Computed values

amorphous InGaZnO4 (cooled at 270 K/ps), O atom (bonded to 2 Ga and 1 Zn; 3.99 Å from the defect) at interstitial H (charge +1; as a hydroxyl; nearest metals Zn at 2.4 Å, Zn at 2.5 Å, Ga at 2.6 Å, In at 2.8 Å and Zn at 2.8 Å) by LAK on r2SCAN geometries (remark: such values missed their lab check; a learned potential made the glass; includes a lasting rearrangement of the glass) -> ¹⁷O quadrupole coupling constant (C_Q) 4.90 MHz